Computed values

- product complex (PC) for Ir(CH3O)F5 + CH3OH → Ir(CH3O)2F4 + HF (protolysis, gas phase), quartet: ωB97X-D3(BJ) entropy difference ΔS vs. free reactants (298 K, 1 bar) -145.8 J/(mol K), overall charge on the first reactant's atoms by Hirshfeld (stockholder) partitioning -0.28 e, spin density summed over the first reactant's atoms 2.38
- SiGe (F-43m) at 6.25% Mg occupancy of the Si site (1.5×10²¹ Mg atoms per cm³), ordered alloy, periodic array of neutral dopants, at the undoped r2SCAN lattice, no spin-orbit coupling: LAK on r²SCAN geometries (remark: not checked against measurements) undoped-host L-valley offset E_L − E_c 0.450 eV
- NiAl3 (Pnma), cleavage on the (001) plane, cementite-type structure, axes c < a < b, cut between atomic planes 1.10 Å apart, with Al outermost on both sides: r²SCAN cleavage stress σ at an opening of 1.05 Å (unrelaxed) 15.9 GPa, cleavage stress σ at an opening of 1.4 Å (unrelaxed) 11.2 GPa, cleavage stress σ at an opening of 1.9 Å (unrelaxed) 5.38 GPa, cleavage stress σ at an opening of 2.6 Å (unrelaxed) 2.12 GPa, cleavage stress σ at an opening of 3.6 Å (unrelaxed) 0.67 GPa
- hafnium diboride (No. 191), Cl at a vacancy trap on the Hf sublattice, Cl next to 4 B and 2 Hf, including the vacancy's formation, Cl taken from HCl with release of H2, removed Hf referred to the pure element: RPBE on rescaled r²SCAN geometries (remark: not checked against measurements) E_sol (no ZPE) 10.11 eV, solution energy including r2SCAN zero-point energy 10.12 eV